Simulation summary

ClF₃ on the chlorinated rutile TiO₂(110) surface carrying 2.6 terminal and 2.6 bridging Cl atoms per nm², coverage 0.87 per nm², reacted: split into F2Cl (on Cl) and F (on Ti), 1 Cl-F bond opened; RPBE-D3//r2SCAN+rVV10 (remark: not checked against measurements; depends on the slab's thickness; other products may be lower); reactive chemisorption energy, gas-phase reference (negative = exothermic) -1.15 eV
W(CO)₆/β-Si₃N₄(0001) with 6.0 NH₂ and 6.0 NH per nm², coverage 0.67 per nm², reacted: WC6H2NO6 (with NH2 from the surface, on Si); RPBE-D3//r2SCAN+rVV10 (remark: not checked against measurements; other products may be lower); reactive chemisorption energy, gas-phase reference (negative = exothermic) -0.29 eV
SbCl₃/Cu(111), clean surface, coverage 1.14 per nm², reacted: split into Sb (on Cu) and 3 × Cl (on Cu), 3 Sb-Cl bonds opened; vdW-DF2 (remark: the same calculation in r2SCAN+rVV10 missed its lab check; other products may be lower); reactive chemisorption energy, gas-phase reference (negative = exothermic) -1.96 eV
HCl on bare C-type (bixbyite) In₂O₃(111), coverage 0.56 per nm², reacted: split into Cl (on In) and H (on O), 1 Cl-H bond opened; rev-vdW-DF2//r2SCAN+rVV10 (remark: not checked against measurements; other products may be lower); reactive chemisorption energy, gas-phase reference (negative = exothermic) -2.44 eV
atomic O adsorbed on α-cristobalite SiO2(101) with 4.9 OCH3 per nm², coverage 0.61 per nm², reacted: OH (with H from the surface, on C); HSE06-D3//r2SCAN+rVV10 (remark: not checked against measurements); reactive chemisorption energy, gas-phase reference (negative = exothermic) -4.79 eV; reactive adsorption energy (against half a free O2 molecule) -2.08 eV
CF₃COOH adsorbed at the bare (0001) face of α-Al₂O₃, coverage 0.73 per nm², reacted: split into C2O2F3 (on Al) and H (on O), 1 O-H bond opened; r2SCAN+rVV10 (remark: not checked against measurements; other products may be lower); reactive chemisorption energy, gas-phase reference (negative = exothermic) -2.65 eV
SiH₂Cl₂ on clean Si(100)-p(2×2) with buckled dimers, coverage 0.85 per nm², reacted: split into SiH2Cl (on Si) and Cl (on Si), 1 Si-Cl bond opened; RPBE-D3//r2SCAN+rVV10 (remark: the same calculation in r2SCAN+rVV10 missed its lab check; other products may be lower); reactive chemisorption energy, gas-phase reference (negative = exothermic) -2.09 eV
TiBr₄/Mo(110), clean surface, coverage 0.89 per nm², reacted: split into TiBr2 (on Mo) and 2 × Br (on Mo), 2 Br-Ti bonds opened; vdW-DF2 (remark: the same calculation in r2SCAN+rVV10 missed its lab check; other products may be lower); reactive chemisorption energy, gas-phase reference (negative = exothermic) -2.83 eV
Si2Cl6 adsorbed on hydroxylated wurtzite ZnO(10-10), with 3.0 terminal OH, 3.0 bridging OH and 3.0 H2O per nm², coverage 0.75 per nm², reacted: split into Si2Cl5 (on O) and Cl (unbound), 1 Si-Cl bond opened; HSE06-D3//r2SCAN+rVV10 (remark: not checked against measurements; other products may be lower); reactive chemisorption energy, gas-phase reference (negative = exothermic) -2.13 eV
Cl2 adsorbed on bare NiAl(110), coverage 1.08 per nm², reacted: split into 2 × Cl (on Al and Ni), 1 Cl-Cl bond opened; r2SCAN+rVV10 (remark: this method missed its lab check); reactive chemisorption energy, gas-phase reference (negative = exothermic) -4.26 eV
atomic F adsorbed on diamond(100)-(2×1), with one H on each dimer atom, coverage 0.99 per nm², reacted: HF (with H from the surface, unbound); r2SCAN+rVV10 (remark: not checked against measurements); reactive chemisorption energy, gas-phase reference (negative = exothermic) -1.93 eV; reactive adsorption energy (against half a free F2 molecule) -1.07 eV
B₂H₆ on θ = 0.25 ML O (fcc hollows, 2×2) on Ir(111), coverage 0.98 per nm², reacted: split into B2H4 (on Ir and O) and 2 × H (on Ir), 2 B-H bonds opened; rev-vdW-DF2 (remark: not checked against measurements; other products may be lower); reactive chemisorption energy, gas-phase reference (negative = exothermic) -2.13 eV
N₂O on θ-TaN(0001) carrying a complete NH overlayer in the lattice sites of the next N layer, coverage 1.12 per nm², reacted: split into N2 (unbound) and O (on Ta), 1 N-O bond opened; r2SCAN+rVV10 (remark: not checked against measurements; an idealized termination; other products may be lower); reactive chemisorption energy, gas-phase reference (negative = exothermic) -3.15 eV
HfCl₄/Nb(110), clean surface, coverage 0.81 per nm², reacted: split into HfCl2 (on Nb) and 2 × Cl (on Nb), 2 Hf-Cl bonds opened; rev-vdW-DF2 (remark: the same calculation in r2SCAN+rVV10 missed its lab check; other products may be lower); reactive chemisorption energy, gas-phase reference (negative = exothermic) -3.04 eV
SiH2(NHtBu)2 adsorbed on bare Co(0001), coverage 0.68 per nm², reacted: split into SiC8H21N2 (on Co) and H (on Co), 1 Si-H bond opened; vdW-DF2 (remark: the same calculation in r2SCAN+rVV10 missed its lab check; other products may be lower); reactive chemisorption energy, gas-phase reference (negative = exothermic) -1.30 eV
SiI₄ on clean Ge(100)-p(2×2) with buckled dimers, coverage 0.78 per nm², reacted: split into SiI2 (on Ge) and 2 × I (on Ge), 2 I-Si bonds opened; ωB97M-V//r2SCAN+rVV10 (remark: the same calculation in r2SCAN+rVV10 missed its lab check; other products may be lower); reactive chemisorption energy, gas-phase reference (negative = exothermic) -3.16 eV
HBr adsorbed on the clean β-Ga₂O₃(010) surface, coverage 0.73 per nm², reacted: split into Br (on Ga) and H (on O), 1 Br-H bond opened; rev-vdW-DF2//r2SCAN+rVV10 (remark: not checked against measurements; the surface is metastable, as it has a lower form; other products may be lower); reactive chemisorption energy, gas-phase reference (negative = exothermic) -2.58 eV
bare RuO₂(110) with adsorbed AlMe2Cl, coverage 0.85 per nm², reacted: split into AlCH3Cl (on O and Ru) and CH3 (on O), 1 Al-C bond opened; rev-vdW-DF2 (remark: the same calculation in r2SCAN+rVV10 missed its lab check; counts from the monomer, though the vapour can be largely dimers; other products may be lower); reactive chemisorption energy, gas-phase reference (negative = exothermic) -3.95 eV
HBr adsorbed on bare Al(111), coverage 0.91 per nm², reacted: split into Br (on Al) and H (on Al), 1 Br-H bond opened; r2SCAN+rVV10 (remark: this method missed its lab check; other products may be lower); reactive chemisorption energy, gas-phase reference (negative = exothermic) -1.21 eV
CF3COOH adsorbed on amorphous Si2N2O with 1.7 NH2, 3.4 OH and 3.4 NH per nm², coverage 0.85 per nm², reacted: 1 of its O on 1 Si, 1 of its C on 1 N, inserted into a surface bond, and in the surface 1 Si-N bond opened; HSE06-D3//r2SCAN+rVV10 (remark: not checked against measurements; one small patch, and a learned potential made the glass; the surface is metastable, as it has a lower form; other products may be lower); reactive chemisorption energy, gas-phase reference (negative = exothermic) -1.23 eV
HCl/Ni(100), clean surface, coverage 1.04 per nm², reacted: split into Cl (on Ni) and H (on Ni), 1 Cl-H bond opened; RPBE (remark: the same calculation in r2SCAN+rVV10 missed its lab check; other products may be lower); reactive chemisorption energy, gas-phase reference (negative = exothermic) -1.49 eV
O₃ on 2×1-reconstructed Si₀.₅Ge₀.₅(100) with both atoms of each dimer capped by one H, coverage 0.82 per nm², reacted: split into O (on Si) and O2 (on Ge and Si), 1 O-O bond opened; r2SCAN+rVV10 (remark: not checked against measurements; one random arrangement of the alloy; other products may be lower); reactive chemisorption energy, gas-phase reference (negative = exothermic) -7.62 eV
HBr adsorbed at the bare TiN(111) surface terminated by Ti atoms, coverage 1.08 per nm², reacted: split into Br (on Ti) and H (on Ti), 1 Br-H bond opened; rev-vdW-DF2 (remark: the same calculation in r2SCAN+rVV10 missed its lab check; other products may be lower); reactive chemisorption energy, gas-phase reference (negative = exothermic) -4.52 eV
WCl₅ adsorbed on the clean NiSi(010) surface, indexed in the Pnma setting with b shortest, coverage 0.89 per nm², reacted: split into WCl4 (on Ni and Si) and Cl (on Si), 1 W-Cl bond opened; r2SCAN+rVV10 (remark: not checked against measurements; the thin slab distorts; the surface is metastable, as it has a lower form; other products may be lower); reactive chemisorption energy, gas-phase reference (negative = exothermic) -3.94 eV